compound	case	theory	remark	segregation energy from a substitutional site in bulk Au (negative if bound) [eV]
Sn at the Σ9 (221)[1-10] symmetric tilt grain boundary in fcc Au	substituting on the most open Au site, one solute atom per 0.77 nm²	r²SCAN	this method missed its lab check	-0.35